Calculated properties

We ran r2SCAN+rVV10 on InNa2AsTe4 (#10) and found that its mean Bader basin volume (Na) is 10.2 Å³, its mean Bader basin volume (In) is 19.1 Å³, its mean Bader basin volume (As) is 20.2 Å³ and its mean Bader basin volume (Te) is 42.8 Å³. We ran r2SCAN meta-GGA on Y8P3NS3 (#166) and found that its mean Bader basin volume (Y) is 17.6 Å³, its mean Bader basin volume (P) is 30.7 Å³, its mean Bader basin volume (N) is 18.9 Å³ and its mean Bader basin volume (S) is 28.2 Å³.